Computed values

| Compound | Space group | Theory | Result | observed |
|---|---|---|---|---|
| Na2ZnCl4 | Pnma | r²SCAN | high-frequency dielectric constant ε<sub>∞</sub> 2.47; ε<sub>ionic</sub> 2.25; refractive index 1.57; birefringence δ 0.033; reflectivity below the band gap 0.050; electronic polarisability 13.8 Å³ per formula unit | - |
| Si(CN<sub>2</sub>)<sub>2</sub> | Pn-3m, No. 224 | HSE | high-frequency dielectric constant ε<sub>∞</sub> 2.43; refractive index 1.56; birefringence δ 0.000; reflectivity below the band gap 0.048; electronic polarisability 11.3 Å³ per formula unit | - |
| LaSi<sub>3</sub>N<sub>5</sub> | P2<sub>1</sub>2<sub>1</sub>2<sub>1</sub>, No. 19 | HSE | high-frequency dielectric constant ε<sub>∞</sub> 4.75; refractive index 2.18; birefringence δ 0.016; reflectivity below the band gap 0.138; electronic polarisability 14.2 Å³ per formula unit | - |
| TaCoGe | F-43m, No. 216 | HSE | high-frequency dielectric constant ε<sub>∞</sub> 17.1; refractive index 4.14; birefringence δ 0.000; reflectivity below the band gap 0.373; electronic polarisability 9.14 Å³ per formula unit | - |
| ThSiO<sub>4</sub> | I4<sub>1</sub>/amd, No. 141 | r²SCAN | high-frequency dielectric constant ε<sub>∞</sub> 3.51; ε<sub>ionic</sub> 9.00; refractive index 1.87; birefringence δ 0.057; reflectivity below the band gap 0.092; electronic polarisability 8.79 Å³ per formula unit | refractive index 1.8 (tetragonal, single value listed) |
| K<sub>3</sub>Nb<sub>3</sub>O<sub>6</sub>(BO<sub>3</sub>)<sub>2</sub> | P31m, No. 157 | r²SCAN | high-frequency dielectric constant ε<sub>∞</sub> 4.08; ε<sub>ionic</sub> 19.2; refractive index 2.02; birefringence δ 0.023; reflectivity below the band gap 0.114; electronic polarisability 32.1 Å³ per formula unit | - |
| La<sub>2</sub>ReO<sub>5</sub> | I4/m, No. 87 | HSE | high-frequency dielectric constant ε<sub>∞</sub> 4.55; refractive index 2.13; birefringence δ 0.061; reflectivity below the band gap 0.131; electronic polarisability 15.6 Å³ per formula unit | - |
| BaMg2Al2N4 | Cm | r²SCAN | high-frequency dielectric constant ε<sub>∞</sub> 5.18; ε<sub>ionic</sub> 9.40; refractive index 2.28; birefringence δ 0.068; reflectivity below the band gap 0.152; electronic polarisability 16.0 Å³ per formula unit | - |